Al3 As1 N2 in Cmc2$_{1}$, +1.5% (001) biaxial strain | TM | orientationally averaged effective hole mass (harmonic average) 0.990 m₀ | strain energy per atom 5.531 meV per atom | average in-plane stress (σ$_{xx}$ + σ$_{yy}$)/2 (tensile > 0) 4.419 GPa
TaAu3 in P-6m2 | TM | heat of formation 0.00 eV per atom
Cu3Au-type Mn$_{3}$Ge, +1.6% (111) biaxial strain | GAM | calculated band gap E$_{g}$ 0.00 eV; vs experimental value: unstrained Mn3Ge (phase not stated): band gap = 0 eV (a metal, no gap)
Cd4 Pb2 Se3 Te3 in Cm | DFT-LDA (remark: doubtful: it includes the strain energy of another functional's geometry) | heat of formation -0.30 eV per atom
L12 NbRu3 in Pm-3m, +1.2% uniaxial strain along [110] | r2SCAN meta-GGA | mean atomic volume 14.6 Å³/atom
Fe7Si2O12 in C2/c | HISS | maximum site-projected spin moment 4.084 μB
As1 Pd2 Te3 in P$\bar{3}$m1 | MACE-MPA-0 (machine-learned potential) | second-order elastic constant C$_{11}$ 60.52 GPa | second-order elastic constant C$_{12}$ 41.85 GPa | second-order elastic constant C$_{13}$ 18.17 GPa | second-order elastic constant C$_{33}$ 32.29 GPa | second-order elastic constant C$_{44}$ 2.20 GPa
Mn3 Sn2 in Pnma, -0.75% (001) biaxial strain | PET-OMat-S (machine-learned potential) | strain energy per atom 0.783 meV per atom | average in-plane stress (σ$_{xx}$ + σ$_{yy}$)/2 (tensile > 0) -0.967 GPa
stannite-type Cu$_{2}$CdSiTe$_{4}$, -4.5% (100) biaxial strain, out-of-plane dimension fixed | HSE06 hybrid DFT | calculated band gap E$_{g}$ 1.38 eV
Ba1 Br12 Sn2 Sr1 in R$\bar{3}$m | SevenNet-0 (machine-learned potential) (remark: doubtful: it relaxed to a cell whose proportions differ from the given one's by over 8%) | heat of formation -1.35 eV per atom
O4 Si1 Ti1 in I4$_{1}$/a | r2SCAN meta-GGA (remark: doubtful) | orientationally averaged effective hole mass (harmonic average) 1.503 m₀
Al4 As3 In1 N2 in I$\bar{4}$m2 | r2SCAN meta-GGA | Debye temperature derived from elastic moduli 409.1 K